First-principles data

RhV₆As (#200); r2SCAN meta-GGA; permittivity at 633 nm (ε1) -13; permittivity at 633 nm (ε2) 35
lanthanum sesquiselenide (#167); HSE06 hybrid DFT; computed band gap 3.1 eV [experiment: La2Se3 (I-43d): band gap = 2.3 eV]